Simulation summary

zincblende GeSi, P-H pair (P$_{Si}$–H$_{i}$), an ordered alloy, charge +1, spin 1/2, about C3v symmetry, nucleus: Ge with 4 Si at 2.39 to 2.40 Å, 3.62 Å from the atom with the most spin, mean of 3 alike
functional: HSE
remark: this charge is never the stable one; the isotropic part lacks core polarization
principal ⁷³Ge hyperfine value (smallest in size): -10.5 MHz
principal ⁷³Ge hyperfine value (middle in size): -11.0 MHz
principal ⁷³Ge hyperfine value (largest in size): -13.7 MHz